- low-density a-InGaZnO₄ model with ρ = 4.75 g·cm⁻³, Ga atom (neighbours O at 1.85, 1.90, 2.03 and 2.18 Å; H at 1.55 Å; nearest metal In at 2.87 Å; 1.55 Å from the defect) at interstitial H (charge -1; as H on metal; nearest metals Ga at 1.6 Å, In at 2.6 Å, Zn at 2.7 Å, In at 3.4 Å and Ga at 3.6 Å): r²SCAN ΔSCF (remark: not checked against measurements; a learned potential made the glass; usually not the lowest form at this charge; without the cell's charged background, about 0.2 eV higher per unit of positive charge) Ga 2p binding energy relative to the average for gallium in the defect-free film -0.03 eV